Simulation summary

| crystal | symmetry | system | method | result |
|---|---|---|---|---|
| CuIn2PS2 | I-4m2 | - | DFT (r2SCAN) | lattice thermal conductivity along a at 300 K by the Boltzmann equation in r2SCAN 8.73 W/(m K); lattice thermal conductivity along b at 300 K by the Boltzmann equation in r2SCAN 8.73 W/(m K); lattice thermal conductivity along c at 300 K by the Boltzmann equation in r2SCAN 6.51 W/(m K); free path beyond which half of the heat is carried at 300 K by the Boltzmann equation in r2SCAN 168.4 nm; mean lattice thermal conductivity with one isotope of each element at 300 K by the Boltzmann equation in r2SCAN 8.01 W/(m K); share of the heat-carrying phonons' scattering that is by four-phonon collisions at 300 K by the Boltzmann equation in r2SCAN 20.1 % |
| GaTiO3 | #162 | - | DFT (r2SCAN) | net magnetic moment 0.00 μB per atom |
| Sc4ZnAl3 | R-3m | (10-11) surface | DFT (r2SCAN) | work function 3.63 eV |
| Li2Sr3Bi3 | #63 | - | r2SCAN+rVV10 | density 6.06 g/cm³; energy above competing phases 96 meV/atom; cohesive energy 3.01 eV/atom; states at Fermi level 0.28 per eV per atom |